Simulation summary

A Ga atom (neighbours O at 1.83, 1.84, 1.85 and 1.86 Å; nearest metal Zn at 2.90 Å) in a-InGaZnO4 obtained at a quenching rate of 3 K ps⁻¹ (pristine structure from quench run 7) was studied in r2SCAN ΔSCF (remark: not checked against measurements; a learned potential made the glass), where its Ga 2p core-level shift (CLS) from the mean Ga binding energy in the pristine film equals -0.32 eV.

Within LAK ΔSCF on r2SCAN geometries, a Ga atom (with a share of the trapped electrons; neighbours O at 1.83, 1.87 and 1.89 Å; nearest metal In at 2.62 Å; 4.23 Å from the defect) at interstitial H (charge -1; as a hydroxyl; nearest metals In at 2.8 Å, In at 2.8 Å, In at 2.9 Å, In at 3.0 Å and In at 3.1 Å) in amorphous mixed oxide of indium, gallium and zinc in the atomic proportions 2:1:1 (remark: not checked against measurements; a learned potential made the glass; it may ionize in a larger cell; metals trap two of the electrons, and in HSE06 such forms are almost never as stable as charge +1; includes a lasting rearrangement of the glass; without the cell's charged background, about 0.2 eV higher per unit of positive charge) is found to have a Ga 2p core-level shift (CLS) from the mean Ga binding energy in the pristine film of -0.86 eV.

The Ga–Te complex (GaSi–TeSi) in silicon (charge +1, atom: Ga with 3 Si at 2.36 Å and 1 Te at 2.72 Å, part of the defect) was studied in HSE06 ΔSCF on r2SCAN geometries (remark: such values missed their lab check, which had only other elements; one k-point can split like atoms by about 0.3 eV), where its Ga 2p core-level binding energy shift relative to substitutional Ga on the Si site in charge state -1 equals 1.26 eV.

Ga on Zr's site next to a vacancy of O in monoclinic ZrO2 in P21/c (charge +1, on the O site with 3 Zr at 2.05 to 2.16 Å, atom: Ga with 5 O at 1.92 to 2.27 Å, part of the defect) was studied in HSE06 ΔSCF on r2SCAN geometries (remark: such values missed their lab check, which had only other elements), where its Ga 2p core-level binding energy shift relative to substitutional Ga on the Zr site in charge state -1 equals 0.53 eV.

A Ga atom (bonded to 3 O at 1.79 to 1.85 Å and 1 F at 1.90 Å; bonded to the added F; 2.7 Å into the amorphous InGaZnO4 from the interface) at an O vacancy with added F (charge +1; 1.3 Å into the amorphous InGaZnO4 from the interface) in a stack of all-amorphous SiO2-on-InGaZnO4 stack was studied in PBEsol ΔSCF on HSE06 geometries (remark: atoms' shifts narrowly missed their lab check; one small model of the interface; includes a wider rearrangement of the stack), where its Ga 2p core-level shift relative to the same atom in the defect-free structure equals 0.66 eV, its contribution of initial-state effects to the gallium 2p XPS shift compared with the same atom without the defect equals 0.55 eV and its screening part of the defect-induced Ga 2p core-level shift (same atom, with vs. without the defect) equals 0.11 eV.

Within HSE06 ΔSCF on r2SCAN geometries, B on Ga's site next to a vacancy of Ga in zinc-blende GaAs in F-43m (charge -3, atom: Ga with 4 As at 2.42 to 2.49 Å, 3.9 Å from the defect) (remark: such values missed their lab check, which had only other elements; one k-point can split like atoms by about 0.3 eV) is found to have a Ga 2p BE shift vs. pristine crystal of -0.84 eV.

A Ga atom (with a share of the trapped electrons; neighbours O at 1.83, 1.90 and 1.95 Å; nearest metal Ga at 2.38 Å; 2.29 Å from the defect) at an O vacancy holding one H (charge -1; as H on metal; the missing O was bonded to 3 Ga; nearest metals Ga at 1.8 Å, Ga at 1.9 Å, Ga at 2.3 Å, Zn at 3.1 Å and Zn at 3.2 Å) in amorphous Ga-Zn oxide (Ga:Zn = 1:1) was studied in r2SCAN ΔSCF (remark: not checked against measurements; a learned potential made the glass; metals trap two of the electrons, and in HSE06 such forms are almost never as stable as charge +1; without the cell's charged background, about 0.2 eV higher per unit of positive charge), where its Ga 2p core-level shift (CLS) from the mean Ga binding energy in the pristine film equals -0.42 eV.

The C–F complex (CO–FO) in β-gallium oxide in C2/m, No. 12 (charge +1, on the O site with 3 Ga at 1.84 to 1.94 Å, atom: Ga with 4 O at 1.93 to 2.24 Å, 1 C at 1.95 Å and 1 F at 2.26 Å, 2.0 Å from the defect) was studied in HSE06 ΔSCF on r2SCAN geometries (remark: such values missed their lab check, which had only other elements), where its Ga 2p binding energy shift with respect to the corresponding site in the pristine bulk equals 0.25 eV and its Ga 2p core-level binding energy shift relative to the average over Ga sites in the perfect crystal equals 0.21 eV.

Within LAK ΔSCF on r2SCAN geometries, a Ga atom (neighbours O at 1.81, 1.83 and 1.88 Å; H at 1.66 Å; nearest metal Ga at 3.04 Å; 1.66 Å from the defect) at an O vacancy holding one H (charge +1; as H on metal; the missing O was bonded to 2 In and 1 Ga; nearest metals Ga at 1.9 Å, In at 2.2 Å, In at 2.4 Å, Ga at 3.0 Å and Ga at 3.4 Å) in amorphous InGaO_x (In/Ga = 1/2) (remark: not checked against measurements; a learned potential made the glass; without the cell's charged background, about 0.2 eV higher per unit of positive charge) is found to have a Ga 2p core-level shift (CLS) from the mean Ga binding energy in the pristine film of 0.34 eV.

A Ga atom (bonded to 4 N at 1.88 to 2.29 Å; 2.0 Å from the defect's centre; 5.8 Å into the GaN from the interface at the N face (000-1) of GaN) at interstitial H (charge +1; 4.7 Å into the GaN from the interface at the Ga face (0001) of GaN) in a stack of SiO2 on the polar faces of GaN was studied in r2SCAN ΔSCF on HSE06 geometries (remark: atoms' shifts narrowly missed their lab check; one small model of the interface), where its Ga 2p core-level shift relative to the same atom in the defect-free structure equals 1.08 eV.

Within HSE06 ΔSCF, a Ga atom (bonded to 4 O at 1.77 to 2.08 Å; 5.0 Å from the defect's centre; 0.1 Å into the β-Ga2O3 from the interface) at an O vacancy with added H (charge +3; 4.6 Å into the β-Ga2O3 from the interface) in a stack of amorphous Al2O3 on β-Ga2O3(-201) (remark: atoms' shifts narrowly missed their lab check; one small model of the interface; the glass has partly ordered; includes a wider rearrangement of the stack; atoms move off their sites; the passivant doesn't stay bonded at the defect) is found to have a Ga 2p core-level shift relative to the same atom in the defect-free structure of 1.36 eV.

Within LAK ΔSCF on r2SCAN geometries, a Ga atom (neighbours O at 1.82, 1.84 and 1.88 Å; H at 1.64 Å; nearest metal Zn at 2.97 Å; 1.64 Å from the defect) at an O vacancy holding one H (charge +1; as H on metal; the missing O was bonded to 1 Ga and 2 Zn; nearest metals Ga at 1.9 Å, Zn at 2.0 Å, Zn at 2.6 Å, Zn at 2.8 Å and Zn at 2.9 Å) in amorphous GaZnO_x (Ga/Zn = 1/5) (remark: not checked against measurements; a learned potential made the glass; includes a lasting rearrangement of the glass; without the cell's charged background, about 0.2 eV higher per unit of positive charge) is found to have a Ga 2p core-level shift (CLS) from the mean Ga binding energy in the pristine film of 0.26 eV.

Within r2SCAN ΔSCF on HSE06 geometries, a Ga atom (bonded to 2 N at 1.84 to 1.85 Å and 1 O at 1.92 Å; 1.9 Å from the defect's centre; 1.5 Å into the Al0.25Ga0.75N from the interface at the Ga face (0001) of Al0.25Ga0.75N) at an N vacancy (charge +3; 1.5 Å into the Al0.25Ga0.75N from the interface at the Ga face (0001) of Al0.25Ga0.75N) in a stack of Al0.25Ga0.75N(0001)–Al2O3 interface structure (remark: atoms' shifts narrowly missed their lab check; one small model of the interface; the glass has partly ordered; includes a wider rearrangement of the stack; atoms move off their sites; not converged with the cell's size) is found to have a Ga 2p core-level shift relative to the same atom in the defect-free structure of 1.87 eV.

Within HSE06 ΔSCF on r2SCAN geometries, the vacancy–H complex (V_N–H_i) in gallium nitride (charge 0, atom: Ga with 1 H at 1.67 Å and 3 N at 1.92 to 1.93 Å, 1.7 Å from the defect) (remark: such values missed their lab check, which had only other elements) is found to have a Ga 2p BE shift vs. pristine crystal of 0.36 eV.

Within HSE06 ΔSCF on r2SCAN geometries, a Ga atom (neighbours O at 1.80, 1.84, 1.88 and 1.88 Å; nearest metal Zn at 2.83 Å; 2.07 Å from the defect) at an O vacancy (charge +2; the missing O was bonded to 3 In and 1 Ga; nearest metals Ga at 2.1 Å, In at 2.5 Å, In at 2.5 Å, In at 2.7 Å and In at 3.3 Å) in amorphous mixed oxide of indium, gallium and zinc in the atomic proportions 3:1:1 (remark: not checked against measurements; a learned potential made the glass; without the cell's charged background, about 0.2 eV higher per unit of positive charge) is found to have a Ga 2p core-level shift (CLS) from the mean Ga binding energy in the pristine film of 0.37 eV.

A Ga atom (neighbours O at 1.89, 1.90, 1.93 and 2.20 Å; H at 1.55 Å; nearest metal Ga at 2.69 Å; 1.55 Å from the defect) at an O vacancy holding one H (charge -1; as H on metal; the missing O was bonded to 3 Ga; nearest metals Ga at 2.1 Å, Ga at 2.2 Å, Ga at 2.3 Å, Ga at 3.1 Å and Ga at 3.7 Å) in amorphous InGaO_x (In/Ga = 1/5) was studied in LAK ΔSCF on r2SCAN geometries (remark: not checked against measurements; a learned potential made the glass; metals trap two of the electrons, and in HSE06 such forms are almost never as stable as charge +1; includes a lasting rearrangement of the glass; without the cell's charged background, about 0.2 eV higher per unit of positive charge), where its Ga 2p core-level shift (CLS) from the mean Ga binding energy in the pristine film equals -0.17 eV.

The nearest metal to an H on metal at an O vacancy holding one H (charge +1) in amorphous GaZnO_x (Ga/Zn = 2/1) was studied in r2SCAN ΔSCF (remark: not checked against measurements; a learned potential made the glass; without the cell's charged background, about 0.2 eV higher per unit of positive charge; some sites include a lasting rearrangement of the glass), where its Ga 2p XPS binding-energy shift from the element's average in the defect-free film (mean over 6 Ga-occupied sites) equals -0.12 eV, its lower end of the range of Ga 2p binding-energy shifts ΔEb at 6 Ga sites (zero at the Ga mean of the film without defects) equals -0.98 eV and its Ga 2p core-level binding energy shift relative to the Ga average in the defect-free film (maximum over 6 sites where the atom is Ga) equals 0.46 eV.

A Ga atom (neighbours O at 1.82, 1.84, 1.86 and 1.89 Å; nearest metal Zn at 2.87 Å; 2.94 Å from the defect) at interstitial H (charge +1; as a hydroxyl; nearest metals Ga at 2.4 Å, Ga at 2.7 Å, In at 2.7 Å, Zn at 2.8 Å and Ga at 2.9 Å) in amorphous mixed oxide of indium, gallium and zinc in the atomic proportions 2:3:1 was studied in LAK ΔSCF on r2SCAN geometries (remark: not checked against measurements; a learned potential made the glass; without the cell's charged background, about 0.2 eV higher per unit of positive charge), where its Ga 2p core-level shift (CLS) from the mean Ga binding energy in the pristine film equals -0.09 eV.

Within LAK ΔSCF on r2SCAN geometries, a Ga atom (neighbours O at 1.85, 1.86, 1.87 and 1.91 Å; nearest metal Zn at 2.88 Å; 2.62 Å from the defect) at an O vacancy (charge +2; the missing O was bonded to 3 Ga; nearest metals Ga at 2.3 Å, Ga at 2.6 Å, Ga at 2.8 Å, Ga at 2.8 Å and Zn at 2.9 Å) in amorphous mixed oxide of indium, gallium and zinc in the atomic proportions 1:3:2 (remark: not checked against measurements; a learned potential made the glass; without the cell's charged background, about 0.2 eV higher per unit of positive charge) is found to have a Ga 2p core-level shift (CLS) from the mean Ga binding energy in the pristine film of 0.39 eV.

A Ga atom (neighbours O at 1.88, 1.91, 1.97, 2.00 and 2.15 Å; nearest metal Zn at 2.89 Å) in amorphous mixed oxide of indium, gallium and zinc in the atomic proportions 1:1:2 (pristine structure from quench run 3) was studied in LAK ΔSCF on r2SCAN geometries (remark: not checked against measurements; a learned potential made the glass), where its Ga 2p core-level shift (CLS) from the mean Ga binding energy in the pristine film equals 0.46 eV.

Within r2SCAN ΔSCF, a Ga atom (with a share of the trapped electrons; neighbours O at 1.86, 1.87 and 1.90 Å; nearest metal In at 2.57 Å; 1.85 Å from the defect) at an O vacancy holding one H (charge -1; as H on metal; the missing O was bonded to 2 In, 1 Ga and 1 Zn; nearest metals Ga at 1.9 Å, Zn at 1.9 Å, In at 2.1 Å, In at 2.3 Å and In at 3.7 Å) in amorphous mixed oxide of indium, gallium and zinc in the atomic proportions 3:1:2 (remark: not checked against measurements; a learned potential made the glass; metals trap two of the electrons, and in HSE06 such forms are almost never as stable as charge +1; without the cell's charged background, about 0.2 eV higher per unit of positive charge) is found to have a Ga 2p core-level shift (CLS) from the mean Ga binding energy in the pristine film of -0.42 eV.

A Ga atom (neighbours O at 1.79, 1.85, 1.85 and 1.87 Å; nearest metal In at 3.07 Å) in amorphous mixed oxide of indium, gallium and zinc in the atomic proportions 10:1:1 (pristine structure from quench run 2) was studied in LAK ΔSCF on r2SCAN geometries (remark: not checked against measurements; a learned potential made the glass), where its Ga 2p core-level shift (CLS) from the mean Ga binding energy in the pristine film equals -0.11 eV.

A Ga atom (neighbours O at 1.84, 1.85, 1.86 and 1.89 Å; nearest metal Ga at 2.97 Å; 2.32 Å from the defect) at interstitial H (charge +1; as a hydroxyl; nearest metals Ga at 2.3 Å, Zn at 2.6 Å, Ga at 2.9 Å, In at 3.1 Å and Ga at 3.2 Å) in amorphous In-Ga-Zn oxide (In:Ga:Zn = 2:2:1) was studied in r2SCAN ΔSCF (remark: not checked against measurements; a learned potential made the glass; includes a lasting rearrangement of the glass; without the cell's charged background, about 0.2 eV higher per unit of positive charge), where its Ga 2p core-level shift (CLS) from the mean Ga binding energy in the pristine film equals 0.42 eV.

Within PBEsol ΔSCF on HSE06 geometries, a Ga atom (bonded to 4 As at 2.44 to 2.51 Å; 2.3 Å into the GaAs from the interface) in a stack of Al2O3 on GaAs(001) (As-term.) (remark: atoms' shifts narrowly missed their lab check; one small model of the interface) is found to have a Ga 2p BE shift (reference: mean peak position inside the GaAs) of 0.02 eV, an initial-state ΔBE(Ga 2p) vs. mean line in the GaAs interior of -0.02 eV and a final-state contribution to the Ga 2p core-level shift relative to the mean line inside the GaAs of 0.04 eV.